Computed values

DD-PBE0 gives interstitial H in amorphous In2O3 (in cells of 150 atoms) (150-atom sample no. 1, Fermi level at the conduction band minimum, against ½H2) (remark: a learned potential made the glass; the activation energy is too high, to judge by measurements on In-Ga-Zn oxides) a ΔE_f(min) + ΔE_m(long-range) for charge state +1 of -0.21 eV.
r2SCAN gives interstitial H in amorphous In-Si oxide (In:Si = 5:1) (155-atom sample no. 2, Fermi level at the conduction band minimum, against ½H2) (remark: a learned potential made the glass; the activation energy is too high, to judge by measurements on In-Ga-Zn oxides) a ΔE_f(min) + ΔE_m(long-range) for charge state +1 of -0.30 eV.